Computed values

Formula, Symmetry, experimental value, Theory, Result
ordered Mg0.75Cd0.25Se, Amm2, -, r2SCAN+rVV10, mass per unit volume 3.75 g/cm3; cohesive energy per atom 3.43 eV/atom
CaLuNiGe3, Cmmm, -, DFT-r2SCAN, mass per unit volume 6.91 g/cm3; cohesive energy per atom 4.45 eV/atom; density of states at the Fermi level 0.326 per eV per atom
Sr2Re6S11, R-3c, -, DFT-r2SCAN, mass per unit volume 7.17 g/cm3; signed distance to the hull of all other phases (positive above) -22 meV atom⁻¹; cohesive energy per atom 5.30 eV/atom
(SCl3)(ICl4), Cm, -, r2SCAN+D4, mass per unit volume 2.47 g/cm3; signed distance to the hull of all other phases (positive above) 23 meV atom⁻¹
Na3CuSeCl2, P4/nmm, -, r2SCAN+rVV10, mass per unit volume 3.28 g/cm3; signed distance to the hull of all other phases (positive above) 26 meV atom⁻¹; cohesive energy per atom 3.36 eV/atom
YMn2PO, Cmcm, -, r2SCAN+rVV10, mass per unit volume 5.40 g/cm3; cohesive energy per atom 5.26 eV/atom; density of states at the Fermi level 0.258 per eV per atom
ordered AuI0.75Cl0.25, Pmm2, -, rev-vdW-DF2, mass per unit volume 8.07 g/cm3; signed distance to the hull of all other phases (positive above) 20 meV atom⁻¹
ordered Cs0.5K0.5Bi2, P-6m2, -, DFT-r2SCAN, mass per unit volume 7.39 g/cm3; signed distance to the hull of all other phases (positive above) 29 meV atom⁻¹; cohesive energy per atom 2.10 eV/atom; density of states at the Fermi level 0.48 per eV per atom
Mg3IrO6, R3, -, DFT-r2SCAN, mass per unit volume 5.74 g/cm3; signed distance to the hull of all other phases (positive above) 24 meV atom⁻¹; cohesive energy per atom 5.00 eV/atom
ordered CaMg0.5Cd0.5S2, R-3m, -, r2SCAN+rVV10, mass per unit volume 3.45 g/cm3; signed distance to the hull of all other phases (positive above) 37 meV atom⁻¹; cohesive energy per atom 4.31 eV/atom
Rb2TeS2, Imm2, -, r2SCAN+rVV10, mass per unit volume 3.84 g/cm3; signed distance to the hull of all other phases (positive above) 31 meV atom⁻¹; cohesive energy per atom 3.03 eV/atom
KNb(CN)3, P-3m1, -, DFT-r2SCAN, mass per unit volume 2.48 g/cm3; signed distance to the hull of all other phases (positive above) 529 meV atom⁻¹; cohesive energy per atom 5.58 eV/atom
Sr3CoO5, P-3, -, DFT-r2SCAN, mass per unit volume 4.77 g/cm3; cohesive energy per atom 5.15 eV/atom
Th3B2C3, P2/m, density 9.94 g/cm³ (from unit cell), DFT-PBEsol, mass per unit volume 10.13 g/cm3; density of states at the Fermi level 0.33 per eV per atom
K3MnH5, I4/mcm, -, DFT-r2SCAN, mass per unit volume 1.79 g/cm3; signed distance to the hull of all other phases (positive above) -9 meV atom⁻¹; cohesive energy per atom 2.18 eV/atom
Ag2CaO2, I41/amd, -, DFT-r2SCAN, mass per unit volume 6.23 g/cm3; signed distance to the hull of all other phases (positive above) 124 meV atom⁻¹; cohesive energy per atom 3.97 eV/atom
BaCuTh2S5, I4/mcm, -, DFT-r2SCAN, mass per unit volume 6.61 g/cm3; signed distance to the hull of all other phases (positive above) 129 meV atom⁻¹; cohesive energy per atom 5.63 eV/atom; density of states at the Fermi level 0.24 per eV per atom
LiCuFeF6, Pc, -, DFT-r2SCAN, mass per unit volume 4.06 g/cm3; signed distance to the hull of all other phases (positive above) 7 meV atom⁻¹; cohesive energy per atom 4.19 eV/atom
Ta3Co, I4/mcm, -, DFT-PBE, mass per unit volume 14.95 g/cm3; signed distance to the hull of all other phases (positive above) 372 meV atom⁻¹; cohesive energy per atom 7.18 eV/atom; density of states at the Fermi level 1.38 per eV per atom
LiMgFeF6, P-421m, -, r2SCAN+U, mass per unit volume 3.41 g/cm3; signed distance to the hull of all other phases (positive above) 30 meV atom⁻¹
KNbV2O8, Pnma, -, r2SCAN+rVV10, mass per unit volume 3.46 g/cm3; signed distance to the hull of all other phases (positive above) -3 meV atom⁻¹; cohesive energy per atom 6.04 eV/atom
Sr2CrTcO6, P4/mmm, -, DFT-r2SCAN, mass per unit volume 5.93 g/cm3; signed distance to the hull of all other phases (positive above) 18 meV atom⁻¹; cohesive energy per atom 5.61 eV/atom; density of states at the Fermi level 0.47 per eV per atom
chromium nitride (CrN), P63/mmc, "CrN (B1, Fm-3m): density 6.1 g/cm³ (X-ray density); CrN (NaCl type, Fm-3m): cohesive energy 5.14 eV per atom", DFT-r2SCAN, mass per unit volume 6.20 g/cm3; signed distance to the hull of all other phases (positive above) 22 meV atom⁻¹; cohesive energy per atom 4.98 eV/atom
RbTe2O6, Fd-3m, -, r2SCAN+rVV10, mass per unit volume 5.20 g/cm3; cohesive energy per atom 3.87 eV/atom; density of states at the Fermi level 0.04 per eV per atom